First-principles data

r2SCAN+rVV10 run on fluorinated α-Al2O3(0001), with 10.2 F per nm², ligand transfer F* + TiCl4 → Cl* + TiFCl3, which hands Cl to a top Al atom (originally bonded to 2 O and 2 F; already with 2 Cl in place of as many F), 1.37 nm² cell (remark: the starting surface has a lower form) finished: ΔZPE_ads (before reaction) = 0.03 eV